[DD-RSH-CAM] InAl₃P₄ (P4̄3m, #215), Mn replacing In (Mn(In)), ordered phase of the alloy: r_min(Mn–P), charge state q = +1 = 2.46 angstrom, displacement of Mn from the lattice site in charge state +1 = 0.02 angstrom, r_min(Mn–P), charge state q = 0 = 2.48 angstrom, displacement of Mn from the lattice site in charge state 0 = 0.00 angstrom, r_min(Mn–P), charge state q = -1 = 2.49 angstrom, displacement of Mn from the lattice site in charge state -1 = 0.00 angstrom